Computed values

| Formula | Space group | Theory | Remark | Formation energy referenced to the Fm-3m phases of CaO and ZnO [meV atom⁻¹] |
|---|---|---|---|---|
| CaZnO2 | P4/mmm | LDA | doubtful: the cell and its end members may not have kept one structure | 115.0 |